DFT results

| Compound | Space group | Method | Result |
|---|---|---|---|
| CaMg4GeSi2 | P4/mmm | r²SCAN | net spin moment 0.0 μB/atom |
| Ge<sub>2</sub>H | R-3m | HSE06+D3 | formation enthalpy 0.1 eV per atom |